Calculated properties

Within DFT (r2SCAN), the (110) surface plane of Hf$_{4}$InN$_{2}$ (Cmcm) is found to have a surface energy of 1.71 J/m².

Within DFT (r2SCAN), the (110) surface plane of Nb$_{5}$Te$_{4}$ (I4/m) is found to have a work function of 3.85 eV.

Within DFT (r2SCAN), Pd$_{7}$Au$_{4}$Cd (P$\bar{1}$) is found to have a density of 14.17 g/cm³, an energy above competing phases of -2 meV/atom, a cohesive energy of 3.80 eV/atom and a states at Fermi level of 0.52 per eV per atom.

The (110) surface plane of BaCu$_{3}$Al$_{2}$ (Cmmm) was studied in DFT (r2SCAN), where its surface energy equals 0.83 J/m².

Within DFT (r2SCAN), ErNbO4 (C2/c) is found to have a shear modulus of 65 GPa and a Young's modulus of 173 GPa.

Within a hydrogen-like model (on r2SCAN+rVV10's band mass), a Br atom occupying a Se lattice site in Mg$_{2}$CdSe$_{3}$ (Cc) (remark: a hydrogen-like estimate) is found to have a defect's donor level by DD-RSH-CAM, below the conduction-band bottom of 0.05 eV and a defect's deepest level by DD-RSH-CAM, from the nearer band edge of 0.05 eV.

Within r2SCAN+U, ilmenite-type MnSnO$_{3}$ (face: (0 1 2)) is found to have a free energy of adsorbed OH of 0.99 eV.

Ti$_{16}$Ge$_{4}$BN$_{7}$ (Pm) (no spin) was studied in DFT (r2SCAN), where its calculated band gap equals 0.00 eV.